Simulation summary

DFT (LDA) run on L11 CuPt(10-10) surface in R-3m, d_slab = 4.7 Å finished: near-Fermi-level density of states (DOS, window half-width ≈ 0.2 eV) = 0.861 states/eV per atom
DFT-PBE run on Cd2LaCa, (110) thin film, thickness ≈ 11 Å, Y substituted for the outermost Ca finished: near-Fermi-level density of states (DOS, window half-width ≈ 0.2 eV) = 0.998 states/eV per atom